Simulation summary

r²SCAN-L gives ilmenite-type VCuO3 (space group R-3) (uniaxial [0001] strain of +3%) a calculated direct band gap of 0.726 eV. PET-OMat-S (machine-learned potential) predicts that trigonal Ni3MoSi5 (space group P3m1) has a wavenumber of the lowest-lying optical phonon at the Brillouin zone centre (negative if imaginary) of 75.32 cm-1. When Al2SiO5 (P-1) is measured, the band gap is 9.4 eV (kyanite, 300 K, normal-incidence specular reflectance). DD-r²SCANH gives kyanite (Al2SiO5) a calculated bandgap of 9.73 eV. GGA-PBEsol predicts that orthorhombic Ti6TeS (space group Amm2) (ordered Amm2 structure with 67% unlike-atom pairs) has a calculated bandgap of 0.00 eV. SevenNet-0 (machine-learned potential) gives Cu8Ag3 (space group C2/m) a heat of formation of 0.09 eV/atom. HSE gives In5AlP4Sb2 (space group Pmm2) a calculated bandgap of 0.78 eV. PET-OMAD-S+D3(BJ) (machine-learned potential) gives triclinic C3Cl6 (space group P-1) a V/N of 20.9 A^3/atom. vdW-DF-cx predicts that orthorhombic Sn2PdBa (space group Cmcm) (remark: doubtful: it includes the strain energy of another functional's geometry) has a heat of formation of -0.76 eV/atom. PET-MAD-S 1.6 (machine-learned potential) gives orthorhombic PtTiSi2 (space group Pmmm) (remark: doubtful: it relaxed to a cell whose proportions differ from the given one's by over 8%) a bulk modulus of 167 GPa. HSE predicts that hexagonal PdMn3Nb2 (space group P63/mmc) has a V/N of 13.6 A^3/atom. r²SCAN gives orthorhombic Pb4BaSe5 (space group Immm) (remark: doubtful) a hole effective mass m_h* harmonically averaged over directions of 0.277 m_0. r²SCAN+D3(BJ) gives GePBr (space group P63mc) (at 3 GPa) a dilatation ΔV/V of -7.569 %. r²SCAN gives trigonal Co7Ti5 (space group P-3m1) (remark: doubtful) a net magnetization of 0.31 μB per atom. HSE06@PBE predicts that monoclinic SnSi3O8 (space group C2) (biaxially strained by +3% in the (001) plane) (remark: doubtful: the cell's symmetry or starting geometry may have kept it from a lower structure) has a calculated direct band gap of 5.475 eV. PBEsol+DMFT predicts that rhombohedral AgMoCl6 (space group R-3) (uniaxial [1-100] strain of +2%) has a maximum long-time d-shell magnetic moment in the paramagnetic phase of 0.945 μ_B, a largest instantaneous d-electron local moment of 1.880 μ_B and a mass enhancement factor of 1.654. r²SCAN gives tetragonal MoWTa6 (space group I4/mmm) (biaxially strained by -0.5% in the (110) plane) a DOS near E_F (about ±0.2 eV) of 1.048 states/eV per atom, a strain energy per atom of 0.885 meV atom⁻¹ and a ⟨σ_∥⟩ (tension positive) of -1.646 GPa. r²SCAN predicts that orthorhombic VCa2O3 (space group Immm) has a net magnetization of 0.00 μB per atom. GGA-PBEsol predicts that orthorhombic BiIn2Au3Co2 (space group Pmm2) has a DOS near E_F (about ±0.2 eV) of 0.873 states/eV per atom, a spin polarisation of the electronic states near the Fermi level of -56.65 % and a maximum spin magnetic moment on a single atom of 1.473 μ_B. r²SCAN predicts that trigonal HgCdBeSe3 (space group P3m1) has a bulk modulus of 56 GPa. DD-r²SCANH gives monoclinic C25H23NO (space group C2) a calculated bandgap of 3.83 eV. Measurements on PbS (rocksalt, Fm-3m) at ambient pressure find a smallest direct gap of 0.41 eV (300 K, direct). DFT-LDA gives PbS (space group Cmcm) (at 8 GPa) a calculated direct band gap of 0.787 eV. G0W0+BSE predicts that cubic SiC2N4 (space group Pn-3m) has an exciton binding energy (lowest direct state) of 2.061 eV. PBE0 gives monoclinic WCl3Br (space group C2/m) (pressurized to 1.5 GPa) a calculated direct band gap of 1.944 eV. r²SCAN gives tetragonal ZrGeSi4N8 (space group I-4) a CBM effective mass of 0.49 m_0. r²SCAN+D3(BJ) gives trigonal Sn3TaS8 (space group P-3m1) (biaxially strained by -1.5% in the (0001) plane) a relative change in the (0001) interplanar spacing of 0.904 %. r²SCAN+D3(BJ) gives tetragonal ScCuTe2 (space group P-4m2) a bulk modulus of 21 GPa. mBEEF predicts that cubic Al3Pu has a DOS near E_F (about ±0.4 eV) of 0.965 states/eV per atom and a maximum spin magnetic moment on a single atom of 5.408 μ_B. SevenNet-l3i5 (machine-learned potential) gives orthorhombic Ni4AuRuSi6 (space group Pmm2) a shear modulus (VRH average) of 33.07 GPa, a Hill-averaged Young's modulus of 92.64 GPa, a ν (Hill average) of 0.401, a longitudinal sound velocity v_l (polycrystalline) of 5.077 km/s, a speed of sound (shear waves, polycrystal) of 2.069 km/s and a θ_D from elastic constants of 300.0 K. r²SCAN+D3(BJ) predicts that tetragonal AlAuS2 (space group P42/m) (remark: doubtful: it relaxed to a cell whose proportions differ from the given one's by over 8%) has a heat of formation of -0.79 eV/atom. GGA-PBEsol gives MgZr7 (space group Immm) a heat of formation of 0.02 eV/atom. r²SCAN gives RbCdInI4Br2 (space group C2) (-0.75% biaxial strain in the (001) plane) a V/N of 42.4 A^3/atom. r²SCAN+D3(BJ) predicts that triclinic C10H16N2O2 (space group P-1) (pressurized to 1 GPa) has a first-shell C bond distance (max.) of 1.398 Å and a dilatation ΔV/V of -5.859 %.